First-principles data

With r2SCAN, we obtain for Co3Pd (Pm-3m) a minimum Co–Co interatomic distance of 2.57 angstrom and a shortest Co–Pd bond length of 2.57 angstrom. With r2SCAN, we obtain for PbAm2Si2S8 (Cc) a shortest Si–S bond length of 2.11 angstrom, a shortest Am–S bond length of 2.78 angstrom and a shortest Pb–S bond length of 2.85 angstrom. With r2SCAN, we obtain for ScHf3N (Pmn21) a shortest Hf–N bond length of 2.22 angstrom and a shortest Sc–N bond length of 2.27 angstrom. Calculations on Na4Cr3VO8 (R-3m) with r2SCAN+U yield a shortest Cr–O bond length of 2.02 angstrom, a shortest V–O bond length of 2.04 angstrom and a shortest Na–O bond length of 2.34 angstrom.